{"compound": "Mg4ZrGeO8", "space_group": "I-4", "method": "rigid-ion Morse (force field)", "shear modulus (Hill average) [GPa]": 12.06, "Young's modulus (Hill average) [GPa]": 33.74, "highest zone-centre vibration of the computed cell [cm⁻¹]": 886.7, "Poisson's ratio (Hill average)": 0.398}
{"compound": "GaB3Sb2P2", "space_group": "Cmm2", "method": "MACE-MPA-0 (machine-learned potential)", "remark": "doubtful: it relaxed to a cell whose proportions differ from the given one's by over 8%", "shear modulus (Hill average) [GPa]": 37.10, "Young's modulus (Hill average) [GPa]": 99.41, "highest zone-centre vibration of the computed cell [cm⁻¹]": 469.5, "energy of mixing from GaB3P4 and GaB3Sb4 in the P-43m structure [meV/atom]": 46.40, "Poisson's ratio (Hill average)": 0.340, "Vickers hardness (empirical estimate) [GPa]": 5.602}
{"compound": "CdMgSe2", "space_group": "Pmc21", "method": "GGA-PBEsol", "shear modulus (Hill average) [GPa]": 14.59, "Young's modulus (Hill average) [GPa]": 39.88, "Poisson's ratio (Hill average)": 0.367, "longitudinal speed of sound in a polycrystal [km/s]": 3.926, "transverse speed of sound in a polycrystal [km/s]": 1.800, "elastic Debye temperature [K]": 200.9}
{"compound": "CdO", "space_group": "Fm-3m", "method": "PET-MAD-S 1.6 (machine-learned potential)", "shear modulus (Hill average) [GPa]": 54.77, "Young's modulus (Hill average) [GPa]": 146.2, "elastic constant C11 [GPa]": 220.2, "elastic constant C12 [GPa]": 111.5, "elastic constant C44 [GPa]": 55.05, "Poisson's ratio (Hill average)": 0.335}
{"compound": "InGaSb2", "space_group": "P3m1", "method": "GGA-PBEsol", "remark": "doubtful", "shear modulus (Hill average) [GPa]": 23.69, "Young's modulus (Hill average) [GPa]": 60.63, "elastic constant C11 [GPa]": 78.89, "elastic constant C12 [GPa]": 31.45, "elastic constant C13 [GPa]": 23.81, "elastic constant C33 [GPa]": 97.18}
{"compound": "In4AlP3As2", "space_group": "Cm", "method": "MACE-MPA-0 (machine-learned potential)", "shear modulus (Hill average) [GPa]": 27.63, "Young's modulus (Hill average) [GPa]": 72.83}
{"compound": "Zn2STe", "space_group": "P3m1", "method": "Stillinger-Weber (force field)", "shear modulus (Hill average) [GPa]": 36.46, "Young's modulus (Hill average) [GPa]": 96.98, "elastic constant C11 [GPa]": 173.4, "elastic constant C12 [GPa]": 87.76, "elastic constant C13 [GPa]": 58.42, "elastic constant C33 [GPa]": 123.1}
{"compound": "BiInSe3", "space_group": "C2/m", "method": "PET-OMat-S+D3(BJ) (machine-learned potential)", "shear modulus (Hill average) [GPa]": 17.99, "Young's modulus (Hill average) [GPa]": 46.32}
{"compound": "In4Sb2AsP", "space_group": "P-42m", "method": "PET-OMat-S+D3(BJ) (machine-learned potential)", "shear modulus (Hill average) [GPa]": 22.19, "Young's modulus (Hill average) [GPa]": 57.90, "highest zone-centre vibration of the computed cell [cm⁻¹]": 277.8, "energy of mixing from In4As3P and In4Sb3P in the P-43m structure [meV/atom]": 10.47, "Poisson's ratio (Hill average)": 0.305, "Vickers hardness (empirical estimate) [GPa]": 3.351}
{"compound": "MgZnSc4N4F4", "space_group": "F-43m", "method": "GGA-PBE", "shear modulus (Hill average) [GPa]": 41.60, "Young's modulus (Hill average) [GPa]": 109.2, "elastic constant C11 [GPa]": 136.2, "elastic constant C12 [GPa]": 77.82, "elastic constant C44 [GPa]": 52.72, "highest zone-centre vibration of the computed cell [cm⁻¹]": 660.9}
{"compound": "TiAl3O6", "space_group": "R3", "method": "SevenNet-0 (machine-learned potential)", "shear modulus (Hill average) [GPa]": 94.22, "Young's modulus (Hill average) [GPa]": 244.0, "highest zone-centre vibration of the computed cell [cm⁻¹]": 662.3, "energy of mixing from Al2O3 and Ti2O3 in the R-3c structure [meV/atom]": 70.55}
{"compound": "ZnSiCS", "space_group": "R3m", "method": "PET-OMat-S (machine-learned potential)", "shear modulus (Hill average) [GPa]": 87.38, "Young's modulus (Hill average) [GPa]": 212.4, "elastic constant C11 [GPa]": 249.1, "elastic constant C12 [GPa]": 54.66, "elastic constant C13 [GPa]": 48.80, "elastic constant C33 [GPa]": 324.2}
{"compound": "Sc3In2AlN6", "space_group": "C2/m", "method": "SevenNet-0+D3(BJ) (machine-learned potential)", "shear modulus (Hill average) [GPa]": 93.02, "Young's modulus (Hill average) [GPa]": 242.3, "Poisson's ratio (Hill average)": 0.303, "longitudinal speed of sound in a polycrystal [km/s]": 7.476, "transverse speed of sound in a polycrystal [km/s]": 3.978, "elastic Debye temperature [K]": 591.5}
{"compound": "ScGa3O6", "space_group": "R3", "method": "SevenNet-l3i5 (machine-learned potential)", "shear modulus (Hill average) [GPa]": 73.38, "Young's modulus (Hill average) [GPa]": 194.1, "elastic constant C11 [GPa]": 314.9, "elastic constant C12 [GPa]": 156.6, "elastic constant C13 [GPa]": 110.3, "elastic constant C33 [GPa]": 272.4}
{"compound": "CoPdSi2", "space_group": "P21", "method": "PET-OMat-S (machine-learned potential)", "shear modulus (Hill average) [GPa]": 53.18, "Young's modulus (Hill average) [GPa]": 145.4}
{"compound": "Sn3PbSeS3", "space_group": "P4/mmm", "method": "PET-MAD-S 1.6 (machine-learned potential)", "shear modulus (Hill average) [GPa]": 27.69, "Young's modulus (Hill average) [GPa]": 70.85, "highest zone-centre vibration of the computed cell [cm⁻¹]": 120.6, "Poisson's ratio (Hill average)": 0.280, "longitudinal speed of sound in a polycrystal [km/s]": 3.917, "transverse speed of sound in a polycrystal [km/s]": 2.167}